Simulation summary

Ta3Nb4VN8 [Cm]
functional: DFT-PBE
mean density of states in a window of roughly ±0.4 eV centred on EF: 0.126 states/eV per atom

BaHfGe2Cl [Cc], Sn at the Ge position (4-fold site), dopant: Sn, 12.5%
functional: DFT-PBE
mean density of states in a window of roughly ±0.4 eV centred on EF: 0.413 states/eV per atom

ordered SrNiSi0.5Ge0.5 [Pmm2]
functional: DFT-PBEsol
mean density of states in a window of roughly ±0.4 eV centred on EF: 0.814 states/eV per atom

Sn2SiGe3 [P3m1], In at the Sn position (site 2 of 2), 1 in every 8 substituted
functional: DFT-PBE
mean density of states in a window of roughly ±0.4 eV centred on EF: 0.139 states/eV per atom

C15 SrIr2, neutral interstitial N atom, supercell size: 24 atoms
functional: LAK
mean density of states in a window of roughly ±0.4 eV centred on EF: 0.698 states/eV per atom

MnBiFeRuO6 [R3]
functional: DFT-PBEsol
remark: not the ground state; doubtful: the average over energy may be far from the value at the Fermi level itself, and can even change the other way
mean density of states in a window of roughly ±0.4 eV centred on EF: 0.655 states/eV per atom
near-EF spin polarization: -36.78 %

Ta2NbCN2 [P3m1]
functional: DFT-PBE
mean density of states in a window of roughly ±0.4 eV centred on EF: 0.392 states/eV per atom

Ac2ZnPb [Fm-3m]
functional: DFT-r2SCAN
mean density of states in a window of roughly ±0.4 eV centred on EF: 0.843 states/eV per atom